Simulation summary

Pt4Co4Si3Ge [Pm, no. 6]
functional: PBEsol
heat of formation: -0.5 eV per atom